First-principles data

compound & space group & case & measured & theory & remark & result \\
\hline
Ta$_2$CuAl$_5$ & P4/mmm, tetragonal & - & - & DFT-PBEsol & - & density of states within about 0.2 eV of the Fermi level 0.516 states/eV per atom \\
Cs$_2$Sn$_2$Cl$_3$Br$_3$ & P$\bar{4}$m2, tetragonal & +3.6% uniaxial deformation along [100] & - & PBE+D3 & - & energy relative to the unstrained cell 6.671 meV/atom; uniaxial stress, positive in tension 1.525 GPa \\
InN & F$\bar{4}$3m, cubic & (001) biaxial strain, ε = -0.8% & - & GFN1-xTB (tight binding) & - & energy relative to the unstrained cell 0.739 meV/atom; mean in-plane stress, positive in tension -0.847 GPa \\
ordered Sn$_{0.5}$Si$_{0.5}$O$_2$ & Cc, monoclinic & -1.2% uniaxial deformation along [010] & - & DFT-PBEsol & - & volume 16 Å³/atom \\
ordered ZnS$_{0.5}$Se$_{0.5}$ & P3m1, trigonal & - & - & DFT (LDA) & - & static permittivity 9 \\
ScLiC2 & P4/nmm & - & - & PET-OMat-S (machine-learned potential) & - & energy of formation -0.3 eV/atom \\
ordered Cd$_{0.5}$Zn$_{0.5}$S & P3m1, trigonal & (11$\bar{2}$0) biaxial strain, ε = -2% & - & DFT-PBE & without LO-TO splitting & top optical phonon 318 cm-1 \\
Pb$_3$HfZr$_2$O$_9$ & P3m1, trigonal & (0001) biaxial strain, ε = -1.5% & - & DFT-PBEsol & - & static permittivity 50 \\
OsAl2 & I4/mmm & -1.6% biaxial strain in the (001) plane & - & GW (G0W0 from PBE) & - & computed band gap 0.9 eV \\
MoOS & F-43m & - & - & DFT-PBE & - & energy of formation -0.6 eV/atom \\
HfSSe & P3m1, trigonal & - & - & PBE+D3(BJ) & - & lattice constant a 3.661 Å; lattice constant c 17.72 Å; density 7.013 g/cm³; mean distance to the nearest neighbour 2.598 Å; shortest distance from Hf to its first shell of neighbours 2.539 Å; longest distance from Hf to its first shell of neighbours 2.672 Å \\
GdCo$_5$ & P6/mmm, hexagonal & -1.5% uniaxial deformation along [0001] & - & SevenNet-0 (machine-learned potential) & - & energy relative to the unstrained cell 1.556 meV/atom; uniaxial stress, positive in tension -2.355 GPa \\
SnPbSSe & R3m & - & - & DFT-PBE & - & volume 27 Å³/atom \\
WMoSSe$_3$ & P3m1, trigonal & (0001) biaxial strain, ε = -1.5% & - & PET-MAD-S 1.6+D3(BJ) (machine-learned potential) & - & volume 19 Å³/atom \\
NiCu4 & R-3m & +2.4% uniaxial strain along [0001], other dimensions held & unstrained Cu0.8Ni0.2 (alloy): band gap 0 eV (metallic, no gap) & DFT-PBEsol & - & computed band gap 0.0 eV \\
Ga3PAsSb & Imm2 & - & - & DFT-PBEsol & - & shear modulus (Hill average) 40.19 GPa; Young's modulus (Hill average) 100.4 GPa; Poisson's ratio (Hill average) 0.248; Vickers hardness (empirical estimate) 6.069 GPa; longitudinal speed of sound in a polycrystal 4.841 km/s \\